{"formula": "low-density a-InGaZnO4 model with ρ = 5.24 g·cm⁻³", "case": "Ga atom (bonded to 3 O and 1 H; to 4 O without the defect; 1.85 Å from the defect) at an O vacancy holding two H (charge 0; as two H on metals; the missing O was bonded to 2 Ga and 1 Zn; nearest metals Ga at 1.7 Å, Ga at 1.9 Å, Zn at 3.4 Å, In at 3.9 Å and Ga at 4.1 Å)", "xc": "DFT (r2SCAN)", "remark": "such values missed their lab check; a learned potential made the glass", "⁷¹Ga quadrupole coupling constant (C_Q) [MHz]": 33.4, "ηQ": 0.30}
{"formula": "baddeleyite-type HfO2", "case": "Ir on the Hf site (IrHf), charge -3, atom: O with 2 Hf at 1.98 to 2.10 Å and 1 Ir at 2.01 Å, 2.0 Å from the defect", "xc": "PBEsol ΔSCF on r²SCAN geometries", "remark": "such values missed their lab check", "O 1s BE shift referenced to the same crystallographic site in the pristine host [eV]": -0.57, "O 1s core-level binding energy shift relative to the average over O sites in the perfect crystal [eV]": -0.81}
{"formula": "amorphous SiO2 with a surface concentration of 1.4 free –OH sites/nm²", "case": "etch step (*O)3Si(OH) + HCl(g) → (*O)3SiCl + H2O(g) (HCl replacing OH), reaction site: Si, initial bonds to O: 1.62, 1.64, 1.64 and 1.66 Å, bond broken: 1.62 Å, cell area: 1.45 nm²", "xc": "RPBE//r²SCAN+rVV10", "remark": "r2SCAN+rVV10 missed its lab check on barriers; one patch of a glass that a learned potential made; one site of one small amorphous model; other bonds change too; the surface is metastable, as it has a lower form", "E_act (adsorbed reactants → TS) [eV]": 1.27, "transition-state energy minus the sum of the isolated reactant energies [eV]": 1.20, "backward barrier from the surface-bound products [eV]": 1.06}
{"formula": "PH3 adsorbed on Si(111), with one Cl on each top Si atom", "case": "coverage 0.87 per nm², intact", "xc": "r²SCAN+rVV10", "shortest adsorbate-surface P(ads)···Cl(surf) contact (non-bonded) [Å]": 3.73, "maximum change in P–H bond length upon adsorption [Å]": 0.001}
{"formula": "C on an interstitial site of the asymmetric 53° grain boundary (12,-10,-2,3)/(-4,-6,10,13) of hcp Ru", "case": "site at rank 77 of 123 in descending stability according to a machine-learned interatomic potential, solute atoms per area 0.77 nm⁻²", "xc": "DFT (r2SCAN)", "remark": "not checked against measurements", "E_seg relative to the most stable site in bulk Ru (negative if bound) [eV]": -0.14}
{"formula": "amorphous 10:1:1 indium-gallium-zinc oxide", "case": "In atom (bonded to 5 O; 3.85 Å from the defect) at an O vacancy holding one H (charge +1; as H on metal; the missing O was bonded to 3 In and 1 Zn; nearest metals In at 2.1 Å, In at 2.2 Å, Zn at 2.4 Å, In at 2.8 Å and In at 3.4 Å)", "xc": "DFT (r2SCAN)", "remark": "such values missed their lab check, which had only other elements; a learned potential made the glass", "¹¹⁵In quadrupolar coupling constant C_Q [MHz]": 202, "ηQ": 0.39}
{"formula": "corundum (Al2O3)", "case": "Hf on the Al site (HfAl), charge state 0, 1 unpaired electron, defect density 1e20 cm⁻³, isotropic average", "xc": "PBEsol (partly with r²SCAN force constants) + T-matrix and Boltzmann transport", "remark": "the same calculation in r2SCAN missed its lab check; leaves out scattering by the defect's spin or reorientation; may not be converged in the phonon mesh; the force constants are rough; sensitive to a small gap between the defect's levels", "reduction in lattice thermal conductivity at 300 K [%]": 31, "additional thermal resistivity at 300 K [m K/kW]": 12}
{"formula": "the reaction HCOOH* → CHOH* + O* on Mo(110) precovered with 7.1 F per nm²", "case": "1.12 nm² cell", "xc": "r²SCAN+rVV10//rev-vdW-DF2", "remark": "the same calculation in rev-vdW-DF2 missed its lab check on clean surfaces' barriers; the barrier may be too high, as the path starts above the reactants' lowest state; the layer rearranges into a higher form than its reference, and a lower one may exist; any barrier to entering the layer is left out", "ETS − E(gas-phase reactant) [eV]": -1.25}